Calculated properties

TiV7 (R-3m), neutral antisite vanadium on the titanium sublattice, titanium-rich, 32 atoms/cell | DFT-PBEsol | formation enthalpy -0.31 eV